{"formula": "amorphous indium-zinc oxide (2:1 In:Zn)", "case": "In atom (bonded to 5 O; 2.70 Å from the defect) at interstitial H (charge +1; as a hydroxyl; nearest metals Zn at 2.7 Å, In at 2.7 Å, In at 2.9 Å, Zn at 3.0 Å and In at 3.2 Å)", "xc": "r2SCAN", "remark": "such values missed their lab check, which had only other elements; a learned potential made the glass; the sign means little, as η is near 1", "¹¹⁵In NMR quadrupolar coupling parameter C_Q [MHz]": -214, "EFG asymmetry parameter η": 0.95}